| formula | space group | method | density of states within about 0.2 eV of the Fermi level [states/eV per atom] | energy relative to the Cmcm structure [meV/atom] |
|---|---|---|---|---|
| nickel monoboride | Pnma | TM | 0.385 | 8.23 |